First-principles data

HSE06 on r2SCAN geometries predicts that substitutional C on the As site at a perfect screw dislocation in gallium(III) arsenide in F-43m (Burgers vector 1/2⟨110⟩, line along ⟨110⟩, core structure: glide set, reconstructed with a double period, one defect per 16.0 Å of line) (remark: the same calculation in r2SCAN missed its lab check in Si) has an Eb to the dislocation (Eb > 0 attractive), EF − E_VBM = 0.17 eV of 0.68 eV and an Eb to the dislocation (Eb > 0 attractive), EF − E_VBM = 1.16 eV of 0.26 eV. G₀W₀@r2SCAN + r2SCAN relaxation energies gives substitutional rhenium (ReC) in diamond (carbon) (remark: not converged with the cell's size; spin-orbit coupling matters here, and is left out; less sure for a partly filled d or f shell; the host's gap may be too narrow; not checked against measurements) a (-/0) level relative to the valence band maximum of 3.54 eV. transition-state theory on rev-vdW-DF2//r2SCAN+rVV10 gives the reaction Hf(NMe2)4 → C8H23HfN4* + H* (by C-H scission; Hf(NMe2)4 = tetrakis(dimethylamido)hafnium) at a full inhibitor layer of butanal (bound by butanal → C4H7O* + H*; 3.8 per nm²), less one molecule per cell, on bare C54-TiSi2(001) (1.57 nm² cell, gas at 10 Pa) (remark: not checked against measurements; a product has no bond to the surface, and might desorb; the inhibitors move aside, over an unknown barrier; the slab has a lower form; with estimated vibrations) a log10(k_−1/s⁻¹) for the reverse step at 250 °C of 10.4. a collision-limit estimate on PBE0-D3(BJ) predicts that the gas-phase reaction [ZnMeCl]2 → 2 ZnMeCl (remark: not checked against measurements) has an upper-bound log10 k(p→∞) at 200 °C, with k in s⁻¹ of 8.5, an upper-bound log10 k(p→∞) at 300 °C, with k in s⁻¹ of 9.9 and an upper-bound log10 k(p→∞) at 400 °C, with k in s⁻¹ of 10.8.